DFT results

A Mn-on-C substitution in 4H-silicon carbide (P63mc, hexagonal) (at the 2a Wyckoff position with 4 Si nearest neighbours, average distance 1.89 Å) was studied in DFT (r2SCAN), where its nearest-neighbor Mn-C distance (charge state +2) equals 2.07 Å, its off-center displacement of Mn (charge state +2) equals 1.46 Å, its nearest-neighbor Mn-Si distance (charge state +1) equals 2.13 Å, its off-center displacement of Mn (charge state +1) equals 1.04 Å, its nearest-neighbor Mn-Si distance (charge state 0) equals 2.07 Å and its off-center displacement of Mn (charge state 0) equals 1.08 Å.